Calculated properties

Task: estimate the spin-polarised G0W0 from r²SCAN (with PBEsol+U's spin-orbit coupling added) result for MnGe2O6 in P42/mnm (start: r²SCAN).
Answer: QP gap E_g (G0W0/r2SCAN, with spin-orbit interaction) 3.29 eV, energy separation between spin-up and spin-down conduction band minima from single-shot GW on r2SCAN with SOC 0.00 eV and onset of unoccupied d states measured from the conduction band bottom (G0W0+SOC, r2SCAN starting point) 0.00 eV